Simulation summary

rev-vdW-DF2 predicts that Ir(cyclo[CH2CH2CHCHCH2CHCHCH])(EtCp) adsorbed on Al/Ir-terminated IrAl(110) has a d(Ir_ads–Al_surf), shortest of 2.49 Å, a d_min(Ir_ads-Ir_surf) of 2.81 Å, a d(C_ads–Ir_surf), shortest of 2.21 Å, a maximum C-C bond length within the adsorbate of 1.55 Å and a longest Ir-C bond length in the adsorbate of 2.22 Å.